First-principles data

When cubic BaSrIn (F-43m, No. 216) is calculated with hybrid DFT (HSE06), the calculated energy gap is 0.00 eV.

We ran DFT (r2SCAN) on monoclinic In4GaPSb4 (Cm, No. 8) (remark: doubtful: the gap is so narrow that the bands may be crossed or inverted) and found that its calculated direct band gap is 0.063 eV.

We ran DFT (LDA) on the (001) surface of RuRhTe4 (P21/c) (12.8 Å film) (remark: doubtful: it includes the strain energy of another functional's geometry) and found that its γ_surf is 0.86 J/m^2.

We ran DFT (PBEsol) on monoclinic SrZrAs2O8 (C2/m, No. 12) and found that its isotropic shear modulus μ (Hill approximation) is 34.16 GPa, its E_VRH is 84.26 GPa, its VRH Poisson's ratio is 0.233, its aggregate compressional wave velocity VP is 4.823 km/s, its polycrystalline transverse sound velocity is 2.844 km/s and its elastic Debye temperature θD is 380.8 K.

We ran DFT (PBEsol) on W substituting for Al (6-fold site) in δ-Pd2Al3 (P-3m1) (2.38% W) and found that its N(E) within ~0.4 eV of EF is 0.285 states/eV per atom.

We ran HSEsol on a Cd_{Ga} center in tetragonal VRh3Ga2 (P4/mmm, No. 123) (substitution level 1/8) and found that its N(E) within ~0.4 eV of EF is 0.410 states/eV per atom.

We ran DFT (LDA) on a Ru_{Os} center in rhombohedral Li4OsH6 (R-3c, No. 167) (substitution level 1/4) and found that its calculated width of the largest electronic gap close to EF is 2.485 eV and its calculated HOMO-LUMO energy gap ΔEHL is 2.485 eV.

We ran SOGGA11 on Mo5B2P (I4/mcm) and found that its N(E) within ~0.4 eV of EF is 0.668 states/eV per atom.

We ran hybrid DFT (HSE06) on orthorhombic Cd2HgSSe2 (Cmc2_1, No. 36) and found that its V/N is 27.9 Å³/atom.

When a neutral Sr-on-Sn antisite (site 2 of 3) in Sr2MgGa3Sn4 (P-4m2) (30-atom cell) is calculated with DFT (r2SCAN), the N(E) within ~0.4 eV of EF is 0.330 states/eV per atom.

We ran DFT (r2SCAN) on the (101) facet of tetragonal Rb2VF2Br4 (I4/mmm, No. 139) (d_slab = 11.6 Å) and found that its electron affinity (EA) is 5.30 eV.

We ran DFT (LDA) on a H_{i} (q = 0) center in tetragonal Zr7TiN8 (P4/mmm, No. 123) (32-atom host supercell) and found that its N(E) within ~0.4 eV of EF is 0.337 states/eV per atom.

When a (100) film of NbNiAs (about 9 Å thick, with antimony in place of the outermost arsenic) is calculated with HISS+SOC, the E_vac − EF is 4.98 eV.

We ran r2SCAN-L on the (100) surface of Ba3Pd7In2 (C2/m) (9.4 Å film) (remark: doubtful: it includes the strain energy of another functional's geometry) and found that its γ_surf is 0.77 J/m^2.

We ran SevenNet-0 (machine-learned potential) on orthorhombic TiCoAl (Cmcm, No. 63) and found that its E_f is -0.65 eV atom⁻¹.

We ran DFT (PBEsol) on the (11-20) facet of trigonal HfTaNb (P3m1, No. 156) (d_slab = 4.7 Å) and found that its calculated energy gap is 0.00 eV.

We ran HISS on the (100) facet of tetragonal Zr2AuAg (I4/mmm, No. 139) (d_slab = 4.2 Å) and found that its calculated energy gap is 0.00 eV.

We ran PET-OMat-S (machine-learned potential) on a B_{i} (q = 0) center in trigonal Hf5TiC6 (P-3m1, No. 164) (36-atom supercell, elemental reference states) and found that its E_f is 0.98 eV.

When a C_{B} center in tetragonal YIr4B4 (P4_2/n, No. 86) (substitution level 1/16) is calculated with hybrid DFT (HSE06) (remark: doubtful: it includes the strain energy of another functional's geometry), the substitution energy is 2.43 eV.

When the (100) surface of Mg3ZnO4 (Imm2) (8.7 Å film) is calculated with r2SCAN+D3(BJ), the calculated energy gap is 2.90 eV.

When a V_{Ta} (q = 0) center (site 4 of 5) in orthorhombic Ta7Mo (Pmmm, No. 47) (in the molybdenum-rich limit, using a cell of 32 atoms) is calculated with DFT (r2SCAN), the E_f is 3.69 eV.

We ran PBEsol+SOC on a H_{i} (q = 0) center in triclinic Mn2CuAs2O8 (P-1, No. 2) (26-atom host supercell) and found that its total spin magnetic moment of the cell is 19 μ_B, its largest local magnetic moment (spin contribution) is 4.429 μ_B and its maximum on-site orbital magnetic moment (absolute value) is 0.058 μ_B.

We ran DFT (PBEsol) on a Bi_{Si} center (9-fold site) in orthorhombic pentatantalum trisilicide (Fmmm, No. 69) (substitution level 1/12) and found that its substitution energy is 5.03 eV.

When a V_{O} (q = 0) center (6-fold site) in monoclinic Na2TlFeO4 (P2/m, No. 10) (32-atom host supercell) is calculated with MVS, the total spin magnetic moment of the cell is 0.000 μ_B and the largest local magnetic moment (spin contribution) is 4.110 μ_B.

When a Cd_{In} center (site 1 of 3) in orthorhombic In3GaAl3P7 (Imm2, No. 44) (substitution level 1/6) is calculated with DFT (r2SCAN), the cell length a is 3.965 angstrom, the unit-cell edge length b is 3.965 angstrom, the c-axis lattice parameter is 40.19 angstrom, the average distance from the dopant site to its 4 nearest neighbors is 2.544 angstrom and the ΔV_atom/V_atom is -0.177 %.

We ran DFT (PBEsol) on the (100) facet of orthorhombic Mg2YIn3 (Cmmm, No. 65) (d_slab = 6.8 Å) and found that its γ_surf is 0.91 J/m^2.

When a Bi_{Sb} center in orthorhombic GaAl2P2Sb (Imm2, No. 44) (substitution level 1/5) is calculated with DFT (r2SCAN), the substitution energy is 0.70 eV.

When TaNb2Mo2W (C2/m) is calculated with DFT (r2SCAN), the average distance from Mo to its 8 nearest neighbors is 2.787 angstrom and the average distance from W to its 8 nearest neighbors is 2.796 angstrom.

When a Br_{S} center in monoclinic Hf2SSe3 (P2/m, No. 10) (substitution level 1/4) is calculated with rev-vdW-DF2 (remark: doubtful: it includes the strain energy of another functional's geometry), the substitution energy is 0.35 eV.

When a neutral Rb vacancy in CsRbTe (P4/nmm) (24-atom cell, from the pure elements) is calculated with DFT (PBEsol), the E_f is 2.66 eV.

When a Pb_{Sn} center (next to 4 S and 2 Se) in a sheet of HfSn2S3Se3 (Pb doping level: 16.7%) is calculated with hybrid DFT (HSE06), the electron affinity (EA) is 5.67 eV.

When a Ti_{Hf} center in monoclinic HfCr2Al5 (C2/m, No. 12) (substitution level 1/4) is calculated with vdW-DF2, the N(E) within ~0.4 eV of EF is 0.780 states/eV per atom, the electron spin polarization in an energy window around EF is 26.53 %, the total spin magnetic moment of the cell is 19.89 μ_B and the largest local magnetic moment (spin contribution) is 2.578 μ_B.